Calculated properties

Crystal, System, Functional, Remark, Shortest bond length O-Al [Å], Longest bond length O-Al [Å], Bond length O-Zr (to the adsorbate) [Å]
hydroxylated α-Al2O3 (0001) facet with bridge-bonded OH at a surface concentration of 15.3/nm², "surface O atom (bonded to 2 Al, and to Zr of the adsorbate; 0.1 Å above the adsorbate-free surface's top heavy atom; one of 2 alike) beside the adsorbed product of the step O-H* + O-Zr(C5H5)(NMe2)2* → (O)2Zr(C5H5)(NMe2)* + HNMe2 (earlier: ZrCp(NMe2)3 binds at O-H and loses NMe2 as HNMe2), coverage 0.73 per nm²", r²SCAN+rVV10, the product may have lower forms, 1.81, 2.00, 1.95